DFT results

HSE06 gives SrCaS₄ (space group P4/nbm, No. 125) a calculated band-gap energy of 2.3 eV.

HSE06 predicts that CaGa₂AsPO₇ (space group R3, No. 146) has a calculated band-gap energy of 4.9 eV.

PBEsol+DMFT gives V2WB6 (space group P6/mmm) a calculated band-gap energy of 0.0 eV.

HSEsol predicts that Au4Cu2ZrPbTe8 (space group Amm2) (remark: doubtful: the run may have ended in a false, metastable or unconverged electronic or spin state) has a calculated band-gap energy of 0.0 eV.